Calculated properties

Formula, Symmetry, System, Method, Remark, Result
Pb8S2Se3Te3, Pmm2, +2% uniaxial strain along [001], r2SCAN+rVV10, doubtful, reciprocal of the direction-averaged inverse hole effective mass 0.289 m₀
ordered PdNiSi0.5Ge1.5, #6, -, DFT (LDA), doubtful: it includes the strain energy of another functional's geometry, heat of formation -0.40 eV atom⁻¹
CaIn2, #194, "(0001) biaxial strain, ε_∥ = +2.4%, ε_⊥ = 0", DFT-r2SCAN, -, ⟨d_NN⟩ 3.099 Å; shortest Ca nearest-neighbour distance 3.294 Å; largest Ca–ligand distance in the first coordination shell 3.906 Å
ordered Si0.5Sn0.5, #160, under biaxial strain of -1% in the (0001) plane, DFT-PBE, -, average DOS within approximately ±0.2 eV of the Fermi level 0.111 states/eV per atom; mean in-plane stress σ_∥ (positive = tensile) -1.141 GPa